LaYGa2O6 (space group R32) by SCAN+rVV10 -> mean electron mass 0.51 electron masses